Simulation summary

cation-codoped polar orthorhombic HfO2 containing Gd (3.12% of cation sites) and Ta (3.12% of cation sites), zero external stress, one special quasi-random Hf30GdTaO64 cell, domain-wall-free switching with interchange of the spacer and polar layers; LDA (remark: the same calculation in r2SCAN+rVV10 missed its lab check; another path to the same state is lower; real films switch at far lower fields); E_c,int from the path's maximum slope, forward direction 20.1 MV/cm; intrinsic coercive field from the maximum slope of the switching path, backward 20.7 MV/cm
cation-codoped polar orthorhombic Hf0.5Zr0.5O2 containing In (3.12% of cation sites) and Ta (3.12% of cation sites), σ = 0, Hf15Zr15InTaO64 SQS (one configuration), homogeneous P reversal through P4_2/nmc; PBEsol (remark: the same calculation in r2SCAN+rVV10 missed its lab check; real films switch at far lower fields); E_c,int from the path's maximum slope, forward direction 14.4 MV/cm; intrinsic coercive field from the maximum slope of the switching path, backward 14.4 MV/cm
Y-substituted wurtzite AlN (16.7% cation-site substitution), uniform switching path through layered-hexagonal, (0001) film, ε_biax = +3%, one quasirandom Al40Y8N48 cell; r2SCAN+rVV10 (remark: this method missed its lab check; real films switch at far lower fields); E_c,int from the path's maximum slope, forward direction 22.1 MV/cm; intrinsic coercive field from the maximum slope of the switching path, backward 22.0 MV/cm
polar orthorhombic (Pca21) ZrO2, (001) film at +1% biaxial strain, uniform polarization reversal with oxygen crossing the cation planes, through Pbcm; LDA (remark: the same calculation in r2SCAN+rVV10 missed its lab check; real films switch at far lower fields); E_c,int from the path's maximum slope, forward direction 14.0 MV/cm; intrinsic coercive field from the maximum slope of the switching path, backward 14.0 MV/cm
polar orthorhombic (Pca21) ZrO2 with Ce on 9.38% of the cation sites, stress-free, one quasi-random Zr29Ce3O64 cell, uniform polarization reversal through the tetragonal structure; LDA (remark: the same calculation in r2SCAN+rVV10 missed its lab check; real films switch at far lower fields); E_c,int from the path's maximum slope, forward direction 8.7 MV/cm; intrinsic coercive field from the maximum slope of the switching path, backward 8.5 MV/cm
polar o-Hf0.5Zr0.5O2 with 12.5% of the cations replaced by Sb and 3.12% of the O sites left vacant as compensation, zero external stress, one special quasi-random Hf14Zr14Sb4O62 cell, domain-wall-free switching with interchange of the spacer and polar layers; PBEsol (remark: the same calculation in r2SCAN+rVV10 missed its lab check; real films switch at far lower fields); E_c,int from the path's maximum slope, forward direction 10.1 MV/cm; intrinsic coercive field from the maximum slope of the switching path, backward 3.5 MV/cm
polar orthorhombic (Pca21) ZrO2 with La on 6.25% of the cation sites and Ta on 6.25% of the cation sites, stress-free, one quasi-random Zr28La2Ta2O64 cell, uniform polarization reversal with oxygen crossing the cation planes, through Pbcm; r2SCAN (remark: the same calculation in r2SCAN+rVV10 missed its lab check; real films switch at far lower fields); E_c,int from the path's maximum slope, forward direction 14.4 MV/cm; intrinsic coercive field from the maximum slope of the switching path, backward 14.1 MV/cm
polar orthorhombic (Pca21) ZrO2 with Al on 6.25% of the cation sites, Ce on 3.12% of the cation sites and compensating vacancies on 1.56% of the O sites, stress-free, one quasi-random Zr29Al2CeO63 cell, uniform polarization reversal with the polar and spacer layers swapping roles; LDA (remark: the same calculation in r2SCAN+rVV10 missed its lab check; real films switch at far lower fields); E_c,int from the path's maximum slope, forward direction 7.9 MV/cm; intrinsic coercive field from the maximum slope of the switching path, backward 6.1 MV/cm
polar orthorhombic (Pca21) Hf0.5Zr0.5O2 with Ga on 6.25% of the cation sites and compensating vacancies on 1.56% of the O sites, (001) film at -2% biaxial strain, one quasi-random Hf15Zr15Ga2O63 cell, uniform polarization reversal through the tetragonal structure; r2SCAN (remark: the same calculation in r2SCAN+rVV10 missed its lab check; real films switch at far lower fields); E_c,int from the path's maximum slope, forward direction 8.1 MV/cm; intrinsic coercive field from the maximum slope of the switching path, backward 5.4 MV/cm
HfO2 in the polar orthorhombic Pca2_1 structure doped with Si at 6.25% of cation sites and containing uncompensated O vacancies at 3.12% of O sites, σ = 0, Hf30Si2O62 SQS (one configuration), homogeneous P reversal through P4_2/nmc; r2SCAN+rVV10 (remark: this method missed its lab check; the tetragonal structure is distorted; real films switch at far lower fields); E_c,int from the path's maximum slope, forward direction 15.5 MV/cm; intrinsic coercive field from the maximum slope of the switching path, backward 10.3 MV/cm
wz-GaN:Zn,Hf with 25% Zn and 25% Hf as percentages of all cation sites, 0 GPa, one Ga24Zn12Hf12N48 quasirandom supercell, spatially uniform +P to −P switching through P6_3/mmc; r2SCAN+rVV10 (remark: this method missed its lab check; real films switch at far lower fields); E_c,int from the path's maximum slope, forward direction 17.3 MV/cm; intrinsic coercive field from the maximum slope of the switching path, backward 18.3 MV/cm
Gd-substituted wurtzite AlN (33.3% cation-site substitution), uniform switching path through layered-hexagonal, (0001) film, ε_biax = 0%, one quasirandom Al32Gd16N48 cell; PBEsol (remark: the same calculation in r2SCAN+rVV10 missed its lab check; real films switch at far lower fields); E_c,int from the path's maximum slope, forward direction 30.3 MV/cm; intrinsic coercive field from the maximum slope of the switching path, backward 30.7 MV/cm
Zr-doped polar orthorhombic HfO2 (Pca2₁) with Zr on 75% of cation sites, stress-free, single Zr24Hf8O64 special quasirandom structure, collective polarization reversal through the Pbcm intermediate with oxygen crossing the cation planes; PBEsol (remark: the same calculation in r2SCAN+rVV10 missed its lab check; real films switch at far lower fields); E_c,int from the path's maximum slope, forward direction 15.2 MV/cm; intrinsic coercive field from the maximum slope of the switching path, backward 15.2 MV/cm
Y-substituted wurtzite AlN (25% cation-site substitution), 0 GPa, one Al36Y12N48 quasirandom supercell, spatially uniform +P to −P switching through P6_3/mmc; LDA (remark: the same calculation in r2SCAN+rVV10 missed its lab check; real films switch at far lower fields); E_c,int from the path's maximum slope, forward direction 23.2 MV/cm; intrinsic coercive field from the maximum slope of the switching path, backward 21.1 MV/cm
polar orthorhombic (Pca21) ZrO2 with La on 12.5% of the cation sites and Nb on 12.5% of the cation sites, stress-free, one quasi-random Zr24La4Nb4O64 cell, uniform polarization reversal through the tetragonal structure; r2SCAN+rVV10 (remark: this method missed its lab check; the polar phase is strongly distorted; real films switch at far lower fields); E_c,int from the path's maximum slope, forward direction 5.4 MV/cm; intrinsic coercive field from the maximum slope of the switching path, backward 5.6 MV/cm
Ce-doped polar orthorhombic Hf0.5Zr0.5O2 (Pca2₁) with Ce on 6.25% of cation sites, (111)-oriented film at -3% epitaxial strain, biaxial, one Hf15Zr15Ce2O64 special quasirandom structure, uniform switching in which polar layers become spacers and vice versa; LDA (remark: the same calculation in r2SCAN+rVV10 missed its lab check; real films switch at far lower fields); E_c,int from the path's maximum slope, forward direction 7.4 MV/cm; intrinsic coercive field from the maximum slope of the switching path, backward 8.3 MV/cm
cation-codoped polar orthorhombic Hf0.5Zr0.5O2 containing La (3.12% of cation sites) and Ta (3.12% of cation sites), σ = 0, Hf15Zr15LaTaO64 SQS (one configuration), homogeneous P reversal through P4_2/nmc; PBEsol (remark: the same calculation in r2SCAN+rVV10 missed its lab check; real films switch at far lower fields); E_c,int from the path's maximum slope, forward direction 13.7 MV/cm; intrinsic coercive field from the maximum slope of the switching path, backward 12.8 MV/cm
cation-codoped polar orthorhombic HfO2 containing Al (6.25% of cation sites) and Nb (6.25% of cation sites), σ = 0, Hf28Al2Nb2O64 SQS (one configuration), homogeneous P reversal through P4_2/nmc; PBEsol (remark: the same calculation in r2SCAN+rVV10 missed its lab check; the tetragonal structure is distorted; real films switch at far lower fields); E_c,int from the path's maximum slope, forward direction 11.8 MV/cm; intrinsic coercive field from the maximum slope of the switching path, backward 12.9 MV/cm
La,Y-codoped polar orthorhombic (Pca2_1) HfO2 with La on 6.25% and Y on 6.25% of the cation sites and compensating vacancies on 3.12% of the O sites, stress-free, single Hf28La2Y2O62 special quasirandom structure, collective polarization reversal through the Pbcm intermediate with oxygen crossing the cation planes; r2SCAN (remark: the same calculation in r2SCAN+rVV10 missed its lab check; real films switch at far lower fields); E_c,int from the path's maximum slope, forward direction 28.6 MV/cm; intrinsic coercive field from the maximum slope of the switching path, backward 18.3 MV/cm
polar orthorhombic (Pca21) ZrO2 with Ge on 9.38% of the cation sites, stress-free, one quasi-random Zr29Ge3O64 cell, uniform polarization reversal with the polar and spacer layers swapping roles; r2SCAN+rVV10 (remark: this method missed its lab check; the polar phase is strongly distorted; the path passes a structure below both polar states; real films switch at far lower fields); E_c,int from the path's maximum slope, forward direction 5.7 MV/cm; intrinsic coercive field from the maximum slope of the switching path, backward 6.2 MV/cm
polar orthorhombic (Pca21) Hf0.5Zr0.5O2 with La on 6.25% of the cation sites and compensating vacancies on 1.56% of the O sites, (001) film at 0% biaxial strain, one quasi-random Hf15Zr15La2O63 cell, uniform polarization reversal with oxygen crossing the cation planes, through Pbcm; r2SCAN+rVV10 (remark: this method missed its lab check; real films switch at far lower fields); E_c,int from the path's maximum slope, forward direction 16.6 MV/cm; intrinsic coercive field from the maximum slope of the switching path, backward 15.9 MV/cm
cation-codoped polar orthorhombic HfO2 containing La (6.25% of cation sites) and Nb (6.25% of cation sites), stress-free, single Hf28La2Nb2O64 special quasirandom structure, collective polarization reversal through the Pbcm intermediate with oxygen crossing the cation planes; PBEsol (remark: the same calculation in r2SCAN+rVV10 missed its lab check; real films switch at far lower fields); E_c,int from the path's maximum slope, forward direction 17.9 MV/cm; intrinsic coercive field from the maximum slope of the switching path, backward 16.9 MV/cm
polar orthorhombic (Pca21) HfO2 with Ce on 12.5% of the cation sites, with the dopants filling adjacent cation planes in turn, normal to the polar phase's c axis, stress-free, Hf28Ce4O64 cell, uniform polarization reversal with oxygen crossing the cation planes, through Pbcm; r2SCAN (remark: the same calculation in r2SCAN+rVV10 missed its lab check; real films switch at far lower fields); E_c,int from the path's maximum slope, forward direction 16.9 MV/cm; intrinsic coercive field from the maximum slope of the switching path, backward 16.9 MV/cm
wurtzite AlN with Ga on 83.3% of the cation sites, stress-free, one quasi-random Ga40Al8N48 cell, uniform polarization reversal through the layered hexagonal structure; r2SCAN+rVV10 (remark: this method missed its lab check; real films switch at far lower fields); E_c,int from the path's maximum slope, forward direction 42.5 MV/cm; intrinsic coercive field from the maximum slope of the switching path, backward 42.4 MV/cm
polar orthorhombic (Pca21) HfO2 with Gd on 3.12% of the cation sites and Nb on 3.12% of the cation sites, stress-free, one quasi-random Hf30GdNbO64 cell, uniform polarization reversal with oxygen crossing the cation planes, through Pbcm; r2SCAN+rVV10 (remark: this method missed its lab check; real films switch at far lower fields); E_c,int from the path's maximum slope, forward direction 18.0 MV/cm; intrinsic coercive field from the maximum slope of the switching path, backward 18.4 MV/cm
polar o-Hf0.5Zr0.5O2 with 6.25% of the cations replaced by Gd and 1.56% of the O sites left vacant as compensation, (111)-oriented film at -1% epitaxial strain, biaxial, one Hf15Zr15Gd2O63 special quasirandom structure, uniform switching in which polar layers become spacers and vice versa; r2SCAN+rVV10 (remark: this method missed its lab check; real films switch at far lower fields); E_c,int from the path's maximum slope, forward direction 10.3 MV/cm; intrinsic coercive field from the maximum slope of the switching path, backward 7.8 MV/cm
V-substituted orthorhombic Pca2_1 Hf0.5Zr0.5O2 (V on 12.5% of cation sites) compensated by vacancies on 3.12% of cation sites, zero external stress, one special quasi-random Zr14Hf13V4O64 cell, domain-wall-free switching with interchange of the spacer and polar layers; r2SCAN+rVV10 (remark: this method missed its lab check; real films switch at far lower fields); E_c,int from the path's maximum slope, forward direction 14.0 MV/cm; intrinsic coercive field from the maximum slope of the switching path, backward 4.8 MV/cm
polar orthorhombic (Pca21) HfO2 with Y on 6.25% of the cation sites, compensating vacancies on 1.56% of the O sites and uncompensated vacancies on 3.12% of the O sites, stress-free, one quasi-random Hf30Y2O61 cell, uniform polarization reversal with oxygen crossing the cation planes, through Pbcm; r2SCAN+rVV10 (remark: this method missed its lab check; an electronic state is unsure; real films switch at far lower fields); E_c,int from the path's maximum slope, forward direction 17.5 MV/cm; intrinsic coercive field from the maximum slope of the switching path, backward 16.0 MV/cm
polar o-Hf0.5Zr0.5O2 with 6.25% of the cations replaced by Sc and 1.56% of the O sites left vacant as compensation, (001)-oriented film at +3% epitaxial strain, biaxial, one Hf15Zr15Sc2O63 special quasirandom structure, uniform switching in which polar layers become spacers and vice versa; LDA (remark: the same calculation in r2SCAN+rVV10 missed its lab check; probably an upper bound; real films switch at far lower fields); E_c,int from the path's maximum slope, forward direction 33.2 MV/cm; intrinsic coercive field from the maximum slope of the switching path, backward 30.1 MV/cm
Ti-doped polar orthorhombic Hf0.5Zr0.5O2 (Pca2₁) with Ti on 6.25% of cation sites, (111) epitaxial film, biaxial strain of +1%, alloy modelled by one Hf15Zr15Ti2O64 SQS, spatially uniform switching via a tetragonal structure; r2SCAN+rVV10 (remark: this method missed its lab check; real films switch at far lower fields); E_c,int from the path's maximum slope, forward direction 10.0 MV/cm; intrinsic coercive field from the maximum slope of the switching path, backward 15.3 MV/cm
Dy-substituted wurtzite AlN (33.3% cation-site substitution), 0 GPa, one Al32Dy16N48 quasirandom supercell, spatially uniform +P to −P switching through P6_3/mmc; PBEsol (remark: the same calculation in r2SCAN+rVV10 missed its lab check; real films switch at far lower fields); E_c,int from the path's maximum slope, forward direction 20.7 MV/cm; intrinsic coercive field from the maximum slope of the switching path, backward 22.2 MV/cm
La,Sc-codoped polar orthorhombic (Pca2_1) Hf0.5Zr0.5O2 with La on 3.12% and Sc on 3.12% of the cation sites and compensating vacancies on 1.56% of the O sites, σ = 0, Hf15Zr15LaScO63 SQS (one configuration), homogeneous P reversal through P4_2/nmc; PBEsol (remark: the same calculation in r2SCAN+rVV10 missed its lab check; the tetragonal structure is distorted; real films switch at far lower fields); E_c,int from the path's maximum slope, forward direction 15.9 MV/cm; intrinsic coercive field from the maximum slope of the switching path, backward 10.6 MV/cm